- non-crystalline In-Zn oxide of metal composition In:Zn = 1:3, Zn atom (bonded to 4 O; 3.29 Å from the defect) at two interstitial H from a split H2 (charge 0; as one H on metal and a hydroxyl; the metals nearest to either H are Zn at 1.6 Å, Zn at 1.7 Å, Zn at 2.5 Å, Zn at 2.5 Å and In at 2.7 Å): r2SCAN meta-GGA (remark: such values missed their lab check; a learned potential made the glass; includes a lasting rearrangement of the glass) ⁶⁷Zn quadrupolar coupling constant C_Q 21.0 MHz, EFG tensor asymmetry 0.65
- a single Mn adatom at a B step (with a triangular microfacet) of Pt(111): RPBE (remark: the same calculation in r2SCAN+rVV10 missed its lab check on barriers) upper-terrace diffusion barrier (hopping) 0.160 eV, hop barrier for an adatom attached at the step's foot, moving along the step 0.263 eV, step-descent barrier by hopping, from the upper step edge 0.431 eV, Ehrlich-Schwoebel (ES) barrier, hopping mechanism, as descent saddle minus terrace saddle 0.339 eV, E_ex for descent of the step (from the upper edge) 0.560 eV, Ehrlich–Schwöbel barrier via atomic exchange (saddle-point energy at the step minus that on the terrace) 0.468 eV
- rhodium aluminide (Pm-3m, no. 221), [100] tensile deformation with full transverse and shear relaxation: r2SCAN meta-GGA (remark: not checked against measurements; in r2SCAN an instability sets in before the peak) engineering strain at the peak of the tensile stress–strain curve 55 %
- c-boron nitride, defect pair of a silicon substitutional on boron and an oxygen substitutional on nitrogen (SiB–ON), charge +1, spin 1/2, about Cs symmetry, nucleus: B with 3 N at 1.51 to 1.56 Å, with the most spin: HSE06 hybrid DFT (remark: this charge is never the stable one) boron-11 quadrupole coupling constant (QCC) 1.27 MHz, asymmetry parameter of the electric-field-gradient (EFG) tensor 0.44, N↑ − N↓ in the atom's Voronoi cell 0.364 electrons, s-projected spin magnetization within the atom's PAW sphere 0.026 electrons, p-orbital spin population in the atom's PAW sphere 0.208 electrons